{"compound": "Os2Be", "space_group": "I4/mcm", "method": "PBE", "magnetic moment [μB/atom]": 0.00}
{"compound": "yttrium chloride", "space_group": "Cmcm", "method": "r2SCAN+D4", "mass density [g/cm^3]": 3.36, "energy relative to the most stable decomposition products [meV per atom]": -841, "experiment": "YCl3 (C2/m): density 2.67 g/cm³"}